With r²SCAN+rVV10, we obtain for the reaction Si-N + HBr → Si-Br + H-N of one molecule with one Si-N bond in amorphous SiCN:H dielectric whose H atomic fraction is 39% (represented by Si36N22C28H54) (at one 1.77 Å bond picked as typical, with the attacked Si bonded to 3 N and 1 C, and the leaving N to 3 Si at angles of 118° and 122° to the bond, in the product) (remark: the glass is a bond-switching model) a net charge on the attacked Si by Bader partitioning of 2.91 e, an AIM charge on the departing nitrogen atom of -2.03 e, a net Bader charge on the reacting molecule's Br of -0.72 e and a QTAIM charge of the transferred H atom of 0.47 e.